Calculated properties

formula	space group	system	theory	remark	result
amorphous In-Ga-Zn oxide (In:Ga:Zn = 3:2:1)	-	O atom (of a hydroxyl; neighbours In at 2.11 Å (which has 5 O), Ga at 2.15 Å (5 O), In at 2.33 Å (6 O); H at 0.982 Å; 0.98 Å from the defect) at interstitial H (charge -1; as a hydroxyl; nearest metals Ga at 2.4 Å, Ga at 2.5 Å, In at 2.6 Å, In at 2.9 Å and Ga at 3.3 Å)	LAK on r2SCAN geometries	such values missed their lab check; a learned potential made the glass; metals trap two of the electrons, and in HSE06 such forms are almost never as stable as charge +1	quadrupole coupling C_Q of ¹⁷O -6.07 MHz; field-gradient asymmetry η 0.54
hydroxylated hexagonal La2O3(0001) (10.0 OH nm⁻²)	-	reaction O-H* + O-Zr(C5H5)(NMe2)2* → (O)2Zr(C5H5)(NMe2)* + HNMe2 (later ligand exchange; following O-H* + ZrCp(NMe2)3 → O-Zr(C5H5)(NMe2)2* + HNMe2; the grafted Zr is bonded to one O and one OH of the surface), 1.20 nm² simulation cell	HSE06-D3(BJ)//r2SCAN+rVV10	r2SCAN+rVV10 missed its lab check on barriers; may be largely strain; other bonds change too; the path ends above the lowest product, and the step's own rise may be far lower	overall barrier (largest rise from any state to a later one, desorption included) 0.65 eV
an O vacancy near the interface of HfO2 on GaN(0001)	-	1.9 Å into the amorphous HfO2 from interface 2, the N face, (000-1), of GaN against HfO2, at a site bonded to 2 Hf, Fermi level at the VBM of GaN, against O2 molecules	HSE06 hybrid DFT	one site in one model; not checked against measurements	formation energy (charge +1) 2.56 eV; formation energy (charge 0) 5.93 eV; formation energy (charge -1) 9.39 eV; formation energy (charge -2) 13.23 eV
the aqueous equilibrium [CrO2(OH)2] + C6H8O7 ⇌ [CrO2(C6H7O7)(OH)] + H2O	-	ligand, in any protonation state: citrate	PBE0-D3(BJ)/SMD//B3LYP-D4 with no outer waters	not checked against measurements, and ωB97M-V/SMD's mean absolute error on binding constants is 9.3 log units	log10 of the equilibrium constant at 25 °C -2.7
modified H:Si(111), 1 ML H on top Si sites plus 3.5 H per nm²	-	recoil ejection of H from the surface, one trajectory with 4.112 eV imparted along the outward normal to the topmost atom, H, held to the surface by 1 H-Si bond, 1.15 nm² surface cell at 0 K	r2SCAN molecular dynamics	-	magnetic moment within the H's atomic spheres (at 1.98 fs) 0.00 μB; magnetic moment within the H's atomic spheres (at 4.35 fs) 0.00 μB; magnetic moment within the H's atomic spheres (at 7.54 fs) 0.28 μB; magnetic moment within the H's atomic spheres (at 11.76 fs) 0.34 μB; magnetic moment within the H's atomic spheres (at 18.93 fs) 0.37 μB
4H-SiC	P63mc	S on C's site next to S on C's site, 4H polytype, charge +1, spin 1/2, on the hexagonal site of C and the quasi-cubic site of C, about Cs symmetry, nucleus: C with 4 Si at 1.84 to 1.89 Å, 1.86 Å from the atom with the most spin, mean of 2 alike	r2SCAN on HSE06 geometries	-	net spin on the atom (in its Voronoi cell) 0.027 electrons
amorphous InGaZnO4	-	reaction Zn-O + NH3 → Zn-NH2 + H-O of one molecule with one Zn-O bond, mean over 2 typical bonds	r2SCAN+rVV10	barely checked against measurements; a learned potential made the glass; probably about 0.2 eV too low, to judge by coupled cluster on molecules; the search is unsure in glasses with a metal; the molecule may have easier ways to react; at some sites the attacked bond doesn't fully break	transition-state energy (relative to the free gas and the empty glass) 1.87 eV
PbF2 (β polymorph), (111) surface	-	reaction Pb* + PMe3(g) → Pb(PMe3)* at a top Pb atom (originally bonded to 7 F), in-plane supercell area: 1.35 nm2	RPBE//r2SCAN+rVV10	not checked against measurements	reaction energy of the ligand's uptake -0.16 eV
LaF3 (0001)	-	ligand transfer F* + AlCl(CH3)2 → CH3* + AlFCl(CH3), which hands CH3 to a top La atom (originally bonded to 9 F; already with 2 CH3 in place of as many F), in-plane supercell area: 1.33 nm2	HSE06-D3(BJ)//r2SCAN+rVV10	r2SCAN+rVV10 missed its lab check on barriers; a higher saddle may lie on the way	activation barrier (from the adsorbed state) 2.12 eV; transition-state energy (relative to the separated reactants) 0.18 eV; reverse barrier (from the adsorbed products) 1.30 eV
wurtzite-type AlN with zinc substituted on 8.33% and germanium on 8.33% of the cation sites	-	zero external stress, random alloy modelled by one Al40Zn4Ge4N48 SQS	HSE06 on r2SCAN+rVV10 geometries	this method missed its lab check	calculated band gap (counting any defect levels) 4.18 eV
α-cristobalite SiO2(101) with a single-silanol density of 4.9 nm⁻²	-	reaction O-AlEt2* + N2H4 → O-AlEt(NHNH2)* + C2H6 (co-reactant's ligand exchange; following O-H* + AlEt3 → O-AlEt2* + C2H6; the grafted Al is bonded to one O and one OH of the surface), computational cell spanning 1.63 nm^2	HSE06-D3(BJ)//r2SCAN+rVV10	-	calculated gap of the thin slab with its surface states (before the step) 5.11 eV; highest occupied level of the slab (before the step, relative to vacuum) -6.53 eV; lowest unoccupied level of the slab (before the step, relative to vacuum) -1.42 eV; calculated gap of the thin slab with its surface states (at the transition state) 5.94 eV; calculated gap of the thin slab with its surface states (after the step, with any gaseous product gone) 5.53 eV; highest occupied level of the slab (after the step, with any gaseous product gone, relative to vacuum) -6.55 eV
SrTiO3 in non-crystalline form	-	reaction Ti-O + HCl → Ti-Cl + H-O of one molecule with one Ti-O bond, for one 1.79 Å Ti–O bond chosen for a low-energy transition state, attacked Ti bonded to 5 O, leaving O bonded to 2 Ti and 1 Sr at 106° and 157° to that bond	r2SCAN+rVV10	a learned potential made the glass; other bonds change too; the molecule falls apart with no barrier; the attacked bond doesn't fully break	zero-point correction to the reaction energy (from the free gas and the empty glass) 0.16 eV
GaN	-	complex formed by fluorine substituting for nitrogen and indium substituting for gallium (FN–InGa), charge +1, spin 1/2, about Cs symmetry, nucleus: N with 3 Ga at 1.92 Å and 1 In at 2.12 Å, 2.12 Å from the atom with the most spin	HSE06 hybrid DFT	this charge is never the stable one	principal ¹⁴N hyperfine value (smallest in size) 22.6 MHz; principal ¹⁴N hyperfine value (middle in size) 22.8 MHz; principal ¹⁴N hyperfine value (largest in size) 34.8 MHz; core-polarization part of the isotropic ¹⁴N hyperfine coupling -3.67 MHz
gaseous GaMe2(nBu)	-	name: butyldimethylgallium	binary-encounter-Bethe (BEB) theory on G0W0 levels//ωB97X-D3(BJ)	not checked against measurements	total electron-impact ionization cross section at 70 eV 21.9 Å²; total electron-impact ionization cross section at 100 eV 21.2 Å²; total electron-impact ionization cross section at 200 eV 16.8 Å²; total electron-impact ionization cross section at 500 eV 10.0 Å²; total electron-impact ionization cross section at 1000 eV 6.15 Å²
amorphous Ga-Zn oxide (Ga:Zn = 1:5)	-	Ga atom (bonded to 4 O; 2.98 Å from the defect) (the lower in shift of 2 such) at interstitial H (charge -1; as H on metal; nearest metals Zn at 1.6 Å, Zn at 1.7 Å, Zn at 2.7 Å, Zn at 2.9 Å and Zn at 3.0 Å)	r2SCAN meta-GGA	not checked against measurements; a learned potential made the glass; usually not the lowest form at this charge; includes a lasting rearrangement of the glass; without the cell's charged background, about 0.2 eV higher per unit of positive charge; with the core hole its sign may differ	initial-state Ga 1s binding-energy shift (relative to its element's mean in the defect-free film) 0.07 eV; initial-state Ga 1s binding-energy shift (relative to the same atom without the defect) 0.01 eV
polar orthorhombic (Pca21) HfO2 with Si on 6.25% of the cation sites and Ti on 6.25% of the cation sites	-	stress-free, one quasi-random Hf28Si2Ti2O64 cell, single domain, axis 1 the long one and 3 along the polarization as counted from fluorite	r2SCAN meta-GGA	not checked against measurements; the polar phase is strongly distorted; uncertain, as one strain is very soft	piezoelectric constant d33 -10.7 pm/V; piezoelectric constant d31 -22.3 pm/V; piezoelectric constant d32 7.3 pm/V; piezoelectric constant d15 -18.0 pm/V; piezoelectric constant d24 7.6 pm/V